Formula, Symmetry, Functional, Result
Ti3MoIn2, Cmmm, r2SCAN, formation energy from the elements -0.3 eV per atom
Ba2NiAgN, P4/mmm, r2SCAN, number of electrons in occupied 5p states per Ba atom 6.0; occupied Ba 5p band centre relative to EF -14.05 eV; number of electrons in occupied 3d states per Ni atom 8.6; occupied Ni 3d band centre relative to EF -2.27 eV; number of electrons in occupied 4d states per Ag atom 9.9; occupied Ag 4d band centre relative to EF -5.32 eV
C22H24O2, P-1, r2SCAN+rVV10 shifted to the HSE06 gap, direct absorption onset at α = 1 μm⁻¹ 3.59 eV; calculated absorption onset energy minus bandgap 0.29 eV; direct absorption onset at α = 10 μm⁻¹ 3.90 eV; 589 nm absorption coefficient due to k-conserving transitions 0.00 per μm; theoretical maximum power conversion efficiency of a 0.5 μm thick solar cell from direct absorption 1.0 %
La, P6/mmm, r2SCAN, number of electrons in occupied 5d states per La atom 2.3; occupied La 5d band centre relative to EF -0.88 eV; number of electrons in occupied 4f states per La atom 0.1; occupied La 4f band centre relative to EF -0.58 eV
NaSCN·2H2O, C2/c, r2SCAN+rVV10, elastic constant C46 -2.2 GPa
SrIrN, P4_2/mmc, r2SCAN, nearest-neighbour Ir–N distance 1.88 Å; nearest-neighbour Sr–N distance 2.73 Å
MoPt5Zn4, P4/mmm, r2SCAN, modulus of rigidity 84.5 GPa; tensile modulus 224 GPa; ν 0.32; D_calc 15.4 g cm⁻³; bulk modulus B 211 GPa; universal anisotropy 0.61
La2Pd4InAl, P-3m1, r2SCAN, elastic constant C11 148 GPa; elastic constant C12 80.8 GPa; elastic constant C13 60.4 GPa; elastic constant C33 109 GPa; elastic constant C44 28.4 GPa; elastic constant C14 3.4 GPa